Calculated properties

When ordered W0.5Mo0.5O3 (space group P3m1) (P3m1 order with 67% unlike pairs) is calculated with v2-sregTM, the hole effective mass (harmonic mean over directions) is 1.973 m_e.
When COTe (space group R3m) (-1% uniaxial strain along [11-20]) is calculated with vdW-DF-cx (remark: doubtful), the hole effective mass (harmonic mean over directions) is 1.520 m_e.
We ran MN15-L on 2H-YCuO2 (space group P63/mmc) (-4.5% biaxial strain in the (0001) plane) (remark: doubtful) and found that its hole effective mass (harmonic mean over directions) is 4.802 m_e.
When Mg3Al2SiO8 (space group Cm) is calculated with r2SCAN, the hole effective mass (harmonic mean over directions) is 3.453 m_e.
We ran r2SCAN on 15R-ZnS (space group R3m) (-1.5% uniaxial strain along [0001]) and found that its hole effective mass (harmonic mean over directions) is 0.448 m_e, its E_strained − E_unstrained is 1.987 meV per atom and its axial stress under uniaxial loading (tensile positive) is -1.994 GPa. Experimentally, unstrained ZnS (phase not stated) has a hole mass of 0.58 m_e.
When Zn10SeSTe8 (space group C222) is calculated with r2SCAN, the hole effective mass (harmonic mean over directions) is 0.256 m_e.
When MgCu2SiS4 (space group Pmn21) (+1.5% biaxial strain in the (100) plane) is calculated with LDA, the hole effective mass (harmonic mean over directions) is 0.867 m_e.
We ran MN15-L on Se2S (space group P21) and found that its hole effective mass (harmonic mean over directions) is 0.997 m_e.